{"compound": "CdHg₂SSe₂(100)", "space_group": "#36", "system": "slab thickness = 19.2 Å", "method": "hybrid DFT (HSE06)", "electron affinity [eV]": 4.89}
{"compound": "GeO", "space_group": "#44", "system": "2D sheet, 1 ML", "method": "DFT (LDA)", "electron affinity [eV]": 3.25}
{"compound": "Bi₂Te₃", "system": "neutral vacant tellurium site (site 3 of 3) in a sheet, simulation box of 30 atoms", "method": "BLYP", "electron affinity [eV]": 3.79}
{"compound": "CsAgBr₂", "system": "film with its surfaces parallel to the (100) planes, about 10 Å thick, with gold in place of the outermost silver", "method": "DFT (LDA)", "electron affinity [eV]": 3.64}
{"compound": "W₂S₃Te", "space_group": "#12", "system": "2D sheet, N = 4 layers", "method": "BEEF-vdW", "electron affinity [eV]": 3.70}
{"compound": "Fe₂P₂O₇", "system": "film with its surfaces parallel to the (010) planes, ~12 Å thick", "method": "HISS", "remark": "doubtful", "electron affinity [eV]": 2.13}
{"compound": "MgHg₂ZnTe₄(112̄0)", "space_group": "#160", "system": "slab thickness = 9.0 Å", "method": "HLE16", "electron affinity [eV]": 4.97}
{"compound": "MgCdZn₂O₄(100)", "space_group": "#119", "system": "slab thickness = 8.8 Å", "method": "hybrid DFT (HSE06)", "electron affinity [eV]": 3.20}
{"compound": "WMoS₃Se", "space_group": "#12", "system": "2D sheet, N = 3 layers", "method": "SCAN+rVV10", "remark": "doubtful", "electron affinity [eV]": 4.05}
{"compound": "TlSbTeO₆(112̄0)", "space_group": "#149", "system": "slab thickness = 7.9 Å", "method": "DFT (r2SCAN)", "electron affinity [eV]": 4.75}
{"compound": "Cd₂OS(110)", "space_group": "#122", "system": "slab thickness = 3.9 Å", "method": "DFT (LDA)", "electron affinity [eV]": 4.39}
{"compound": "Pb₄CdS₅(001)", "space_group": "#87", "system": "slab thickness = 11.7 Å", "method": "hybrid DFT (HSE06)", "electron affinity [eV]": 2.72}
{"compound": "RhSbSe₄", "space_group": "#12", "system": "2D sheet, N = 3 layers", "method": "DFT (r2SCAN)", "electron affinity [eV]": 4.88}
{"compound": "MgCdHg₂Te₄(112̄0)", "space_group": "#160", "system": "slab thickness = 4.6 Å", "method": "DFT (PBEsol)", "electron affinity [eV]": 3.53}
{"compound": "MgZrSb2", "space_group": "P-3m1", "system": "(10-10) surface, 7.1 Å film", "method": "r²SCAN+SOC", "electron affinity [eV]": 4.68}
{"compound": "Hg₂SeTe(100)", "space_group": "#31", "system": "slab thickness = 9.0 Å", "method": "LAK", "electron affinity [eV]": 4.33}
{"compound": "SrO(101̄1)", "space_group": "#194", "system": "slab thickness = 6.0 Å", "method": "DFT (r2SCAN)", "electron affinity [eV]": 2.56, "observed": "SrO (Fm-3m): electron affinity 1 eV"}
{"compound": "MoGaO₃(110)", "space_group": "#15", "system": "slab thickness = 13.4 Å", "method": "DFT (r2SCAN)", "remark": "not the ground state", "electron affinity [eV]": 3.72}
{"compound": "LiMgCl₂Br(010)", "space_group": "#11", "system": "slab thickness = 9.4 Å", "method": "r²SCAN+D3(BJ)", "electron affinity [eV]": 1.86}
{"compound": "AgCd2AlSe4", "space_group": "I-42m", "system": "(100) surface, 12.0 Å film", "method": "DFT (r2SCAN)", "electron affinity [eV]": 4.84}
{"compound": "Be₂HgZnSe₄(010)", "space_group": "#8", "system": "slab thickness = 5.8 Å", "method": "PBEsol+D3(BJ)", "electron affinity [eV]": 3.96}
{"compound": "USb₂O₆", "space_group": "#12", "system": "2D sheet, N = 2 layers", "method": "PBEsol+D3(BJ)-ATM+SOC", "electron affinity [eV]": 4.49}
{"compound": "CdO(0001)", "space_group": "#176", "system": "slab thickness = 3.7 Å", "method": "vdW-DF2", "electron affinity [eV]": 4.98}
{"compound": "Sr4CaO5", "space_group": "I4/m", "system": "(001) surface, 5.1 Å film", "method": "N12-SX", "electron affinity [eV]": 1.01}
{"compound": "RbHg2InTe4", "space_group": "I222", "system": "(010) surface, 4.4 Å film", "method": "DFT (r2SCAN)", "electron affinity [eV]": 3.10}
{"compound": "MgHg₄STe₄(100)", "space_group": "#119", "system": "slab thickness = 6.8 Å", "method": "N12-SX", "electron affinity [eV]": 3.92}
{"compound": "PdCuBr6", "space_group": "C2/m", "system": "sheet, 1 layer", "method": "r²SCAN+rVV10", "electron affinity [eV]": 5.98}
{"compound": "Pb2CdO2Cl2", "space_group": "C2/m", "system": "sheet, 1 layer", "method": "TM", "electron affinity [eV]": 2.67}
{"compound": "HgZnS₂", "system": "film with its surfaces parallel to the (112̄0) planes, ca. 8 Å thick, in the ordered crystal's own setting, outermost S sites occupied by Te", "method": "HSEsol", "electron affinity [eV]": 3.70}
{"compound": "InGeI3", "space_group": "Cmcm", "system": "(110) surface, 4.1 Å film", "method": "DFT (PBEsol)", "remark": "doubtful: the cell's symmetry or starting geometry may have kept it from a lower structure", "electron affinity [eV]": 4.70}
{"compound": "Cs2VF4", "space_group": "I4/mmm", "system": "(001) surface, 7.3 Å film", "method": "hybrid DFT (HSE06)", "remark": "not the ground state", "electron affinity [eV]": 0.43}
{"compound": "anti-CdCl2-type Cs2O", "space_group": "R-3m", "system": "(11-20) surface, 6.2 Å film", "method": "PBE0@PBE", "electron affinity [eV]": 1.05, "observed": "Cs2O (R-3m): electron affinity 0.6 eV (approximate)"}